[HSE] amorphous Nb2O5, interstitial H, mean over sites (remark: this method missed its lab check; a learned potential made the glass; only 2 of 6 sites gave a value): vertical defect level above Ev, charge state -1 to 0 = 1.61 eV, vertical charge transition level below the CBM, charge -1 to 0 = 2.78 eV
[HSE] a-SiN (atomic ratio Si:N = 42.9:57.1), N-site vacancy (V_N), arithmetic mean over sites (remark: this method missed its lab check in oxides; a learned potential made the glass; only 4 of 12 sites gave a value): vertical defect level above Ev, charge state +2 to +1 = 1.95 eV, vertical charge transition level below the CBM, charge +2 to +1 = 2.28 eV
[HSE] a-Al–N (50 at.% Al and 50 at.% N), Se substituting for Al (Se_Al), arithmetic mean over sites (remark: this method missed its lab check in oxides; a learned potential made the glass; only 2 of 6 sites gave a value): vertical defect level above Ev, charge state +3 to +2 = 2.11 eV, vertical charge transition level below the CBM, charge +3 to +2 = 1.29 eV
[HSE] a-Ta–O (28.6 at.% Ta and 71.4 at.% O), Ni substituting for Ta (Ni_Ta), arithmetic mean over sites (remark: this method missed its lab check; a learned potential made the glass): vertical defect level above Ev, charge state -2 to -1 = 0.41 eV, vertical charge transition level below the CBM, charge -2 to -1 = 4.44 eV, vertical defect level above Ev, charge state -2 to -3 = 3.42 eV, vertical charge transition level below the CBM, charge -2 to -3 = 1.46 eV, vertical defect level above Ev, charge state -3 to -2 = 0.96 eV, vertical charge transition level below the CBM, charge -3 to -2 = 3.92 eV
[HSE] a-Ge–O (33.3 at.% Ge and 66.7 at.% O), interstitial C (C_i), arithmetic mean over sites (remark: this method missed its lab check; a learned potential made the glass; often inside a band): vertical defect level above Ev, charge state +1 to +2 = -0.40 eV, vertical charge transition level below the CBM, charge +1 to +2 = 5.61 eV
[HSE] a-La–O (40 at.% La and 60 at.% O), Ag substituting for La (Ag_La), arithmetic mean over sites (remark: this method missed its lab check; a learned potential made the glass): vertical defect level above Ev, charge state -1 to 0 = 0.16 eV, vertical charge transition level below the CBM, charge -1 to 0 = 4.62 eV